First-principles data

With rev-vdW-DF2//r2SCAN+rVV10, we obtain for tetrakis(dimethylamido)hafnium adsorbed on a full inhibitor layer of hexamethyldisilazane (bound by SiMe3(NHSiMe3) + H* → SiC3H9* + SiC3H11N; 2.5 per nm²) on amorphous HfO<sub>2</sub> surface bearing 6.7 OH groups per nm² (1.19 nm² cell) (remark: not checked against measurements; one patch of a glass that a learned potential made) an adsorption energy of the intact molecule, negative when bound of -0.69 eV. With r2SCAN+rVV10, we obtain for tricarbonyl(trimethylenemethane)ruthenium adsorbed on a full inhibitor layer of acetic acid (bound by AcOH → C2H3O2* + ½ H2; 6.8 per nm²), less one molecule per cell, on pristine Co(0001) (1.47 nm² cell) (remark: not checked against measurements) an adsorption energy of the intact molecule, negative when bound of -0.50 eV. With RPBE//r2SCAN+rVV10, we obtain for H2 adsorbed on a full inhibitor layer of acetylacetone (enol) (bound by Hacac → C5H7O2* + ½ H2; 3.4 per nm²) on clean TiN(100) surface (1.78 nm² cell) (remark: r2SCAN+rVV10 missed its lab check on layers' densities and losses) an adsorption energy of the intact molecule, negative when bound of 0.22 eV. Calculations on tetrakis(dimethylamido)hafnium adsorbed on a full inhibitor layer of pivalic acid (bound by tBuCOOH + OH* → C5H9O2* + H2O; 2.8 per nm²), less one molecule per cell, on amorphous SiO<sub>2</sub> surface bearing 4.1 OH groups per nm² (1.45 nm² cell) with optB88-vdW//r2SCAN+rVV10 (remark: not checked against measurements; one patch of a glass that a learned potential made; the slab has a lower form) yield an adsorption energy of the intact molecule, negative when bound of -1.32 eV. With HSE06-D3(BJ)//r2SCAN+rVV10, we obtain for tricarbonyl(trimethylenemethane)ruthenium adsorbed on a full inhibitor layer of benzenethiol (bound by PhSH + NH2* → C6H5S* + NH3; 3.4 per nm²), less one molecule per cell, on amorphous Si3N4 with 4.3 NH2 and 4.3 NH per nm² (1.16 nm² cell) (remark: not checked against measurements; one patch of a glass that a learned potential made; the slab has a lower form) an adsorption energy of the intact molecule, negative when bound of -0.58 eV. With optB88-vdW//r2SCAN+rVV10, we obtain for HfCl4 adsorbed on pristine W(110) (1.13 nm² cell) (remark: not checked against measurements) an adsorption energy of the intact molecule, negative when bound of -2.70 eV. Calculations on tricarbonyl(cycloheptatriene)molybdenum adsorbed on a full inhibitor layer of butanethiol (bound by BuSH → C4H9S* + ½ H2; 5.9 per nm²), less one molecule per cell, on bare Mo(110) (1.54 nm² cell) with rev-vdW-DF2//r2SCAN+rVV10 (remark: not checked against measurements) yield an adsorption energy of the intact molecule, negative when bound of -0.61 eV. Calculations on H2 adsorbed on a full inhibitor layer of HCOOH (bound by HCOOH + OH* → CHO2* + H2O; 4.5 per nm²) on amorphous Al<sub>2</sub>O<sub>3</sub> surface bearing 7.2 OH groups per nm² (1.11 nm² cell) with HSE06-D3(BJ)//r2SCAN+rVV10 (remark: r2SCAN+rVV10 missed its lab check on layers' densities and losses; one patch of a glass that a learned potential made; the slab has a lower form) yield an adsorption energy of the intact molecule, negative when bound of -0.09 eV. With r2SCAN+rVV10, we obtain for bis(dimethylamino)dimethylsilane adsorbed on amorphous TiO2 with 4.1 OH per nm² (1.46 nm² cell) (remark: not checked against measurements; one patch of a glass that a learned potential made) an adsorption energy of the intact molecule, negative when bound of -1.38 eV. With r2SCAN+rVV10, we obtain for methoxo(methyl)bis(methylcyclopentadienyl)hafnium adsorbed on a full inhibitor layer of butanal (bound by butanal → C4H7O* + ½ H2; 3.8 per nm²) on pristine Ru(0001) (1.57 nm² cell) (remark: not checked against measurements) an adsorption energy of the intact molecule, negative when bound of -0.84 eV. With ωB97M-V//r2SCAN+rVV10, we obtain for methoxo(methyl)bis(methylcyclopentadienyl)hafnium adsorbed on Si(100)-(2×1):H with one H per dimer atom (1.18 nm² cell) (remark: not checked against measurements) an adsorption energy of the intact molecule, negative when bound of -0.85 eV. With r2SCAN+rVV10, we obtain for trichloro(cyclopentadienyl)hafnium adsorbed on a full inhibitor layer of aniline (bound by aniline → C6H6N* + ½ H2; 5.4 per nm²) on pristine Cu(111) (1.48 nm² cell) (remark: not checked against measurements) an adsorption energy of the intact molecule, negative when bound of -0.47 eV. With r2SCAN+rVV10, we obtain for bis(ethylcyclopentadienyl)ruthenium adsorbed on a full inhibitor layer of aniline (bound by aniline + OH* → C6H6N* + H2O; 3.9 per nm²) on amorphous Ta2O5 with 4.7 OH per nm² (1.27 nm² cell) (remark: not checked against measurements; one patch of a glass that a learned potential made; the slab has a lower form) an adsorption energy of the intact molecule, negative when bound of -0.71 eV. With r2SCAN+rVV10, we obtain for tricarbonyl(trimethylenemethane)ruthenium adsorbed on a full inhibitor layer of butanal (bound by butanal + H* → C4H9O*; 3.0 per nm²) on hydroxylated m-ZrO<sub>2</sub>(-111) with 4.5 bridging OH/nm² (1.33 nm² cell) (remark: not checked against measurements) an adsorption energy of the intact molecule, negative when bound of -0.59 eV. Calculations on bis(ethylcyclopentadienyl)ruthenium adsorbed on a full inhibitor layer of (dimethylamino)trimethylsilane (bound by SiMe3(NMe2) + H* → SiC3H9* + C2H7N; 2.7 per nm²), less one molecule per cell, on amorphous WO<sub>3</sub> with 4.1 OH/nm² (model of the native oxide on W) (1.46 nm² cell) with HSE06-D3(BJ)//r2SCAN+rVV10 (remark: not checked against measurements; one patch of a glass that a learned potential made) yield an adsorption energy of the intact molecule, negative when bound of -1.02 eV.